DFT results

Within rev-vdW-DF2, N(CH3)2-precovered (3.6 nm⁻²), Al-terminated Al3Ta(110) with adsorbed H2 (A = 1.4 nm²) is found to have a sum of net atomic Bader charges over the adsorbate of -0.02 e, an adsorbate-induced work function change of -0.01 eV and a harmonic ν_max of the adsorbate of 4231 cm-1.
SiH2CH3 adsorbed on Ni/Si-terminated NiSi(111) precovered with 1.3 iPr-amd per nm² (1.54 nm² cell, iPr-amd: N,N'-diisopropylacetamidinate) was studied in rev-vdW-DF2, where its sum of net atomic Bader charges over the adsorbate equals -0.01 e, its adsorbate-induced work function change equals 0.03 eV and its harmonic ν_max of the adsorbate equals 3008 cm-1.